Calculated properties

We ran EAM (force field) on CoNi3 (I4/mmm) (remark: without LO-TO splitting) and found that its maximum zone-center phonon frequency (no LO-TO splitting) is 319 cm-1.
When Fe9Ge (C2/m, No. 12) is calculated with DFT-PBEsol (remark: doubtful), the mean density of states in a window of roughly ±0.2 eV centred on EF is 0.818 states/eV per atom.
When InSn3 (I-42d, No. 122) is calculated with DFT-HSE06, the formation enthalpy is 0.09 eV atom⁻¹.
When NaCd2InS4 (Pmm2, No. 25) is calculated with B1WC, the calculated VBM–CBM gap is 1.64 eV.